{"formula": "gallium mononitride", "case": "complex of a vacant N site and a Mg-for-Ga substitution, charge +1, spin 1/2, about Cs symmetry, nucleus: Ga with 3 N at 1.89 Å, 3.55 Å from the atom with the most spin", "xc": "PBEsol on HSE06 geometries", "remark": "this charge is never the stable one", "⁶⁹Ga nuclear quadrupole coupling eQV_zz/h [MHz]": 85.4, "Voronoi atomic spin population ρ [electrons]": 0.128}